Within r2SCAN meta-GGA, Ca2PdAl3 (R-3m, No. 166) is found to have a shear modulus G of 49.8 GPa, a Young's modulus E of 122 GPa, a Poisson's ratio of 0.22, a D_calc of 3.69 g/cm^3, an inverse volume compressibility of 72.9 GPa and a universal anisotropy of 0.08. CsPaOSe2 (P21/m) was studied in r²SCAN+SOC, where its SOC-corrected r2SCAN band gap equals 2.05 eV. Within r²SCAN+rVV10, Rb2OsBr5Cl (I4mm, No. 107) is found to have a formation energy per atom of -1.16 eV/atom. Fe7(PO4)6 (P-1, No. 2) was studied in r²SCAN+U, where its elastic constant C24 equals 1.0 GPa, its elastic constant C25 equals -8.1 GPa, its elastic constant C26 equals -1.7 GPa, its elastic constant C34 equals -6.6 GPa, its elastic constant C35 equals -5.0 GPa and its elastic constant C36 equals -2.9 GPa.